| Compound | Space group | Method | PBE magnetocrystalline anisotropy field [T] | Magnetic hardness factor in GGA-PBE | Upper bound on the energy product (PBE) [kJ/m³] | Magnetization μ_0M (PBE) [T] |
|---|---|---|---|---|---|---|
| Mn4Ni3Pt | P4/mmm | GGA-PBE | 2.1 | 0.73 | 754 | 1.95 |
| FeNi2Ir | P4/mmm, no. 123 | GGA-PBE | 10.3 | 2.14 | 254 | 1.13 |